rev-vdW-DF2 predicts that a single Zr-for-Si substitution 2.6 Å under the mixed Si–Ti termination of Ti₅Si₃(0001) has a height h of Zr above the top atoms of the bare surface of -2.52 Å, a Zr off-centering distance of 0.22 Å, a r(Zr–nearest Ti) of 2.65 Å, a r(Zr–nearest Si) of 2.81 Å, a Zr Bader charge of -0.32 e and a maximum displacement of the host atoms of 0.26 Å.

rev-vdW-DF2 predicts that one Zr atom replacing one Si atom 1.5 Å under the Si-terminated (011) face of IrSi (lattice parameters b < a < c) (remark: a whole plane shifted sideways, so it may depend on the slab's size) has a height h of Zr above the top atoms of the bare surface of -1.67 Å, a Zr off-centering distance of 0.67 Å, a r(Zr–nearest Ir) of 2.58 Å, a r(Zr–nearest Si) of 2.82 Å, a Zr Bader charge of 1.63 e and a maximum displacement of the host atoms of 0.79 Å.

rev-vdW-DF2 predicts that W(110) with one W atom 2.2 Å below the surface replaced by Zr has a height h of Zr above the top atoms of the bare surface of -2.16 Å, a Zr off-centering distance of 0.01 Å, a r(Zr–nearest W) of 2.76 Å, a Zr Bader charge of 1.10 e and a maximum displacement of the host atoms of 0.09 Å.